First-principles data

Formula  System  Theory  Remark  E_seg at the most stable site (reference: most stable site in bulk Cu, negative = bound) [eV]
Cl at the Σ9 (221)[1-10] symmetric tilt grain boundary in fcc Cu  1.3 at/nm² of solute  r2SCAN meta-GGA  this method missed its lab check  -0.78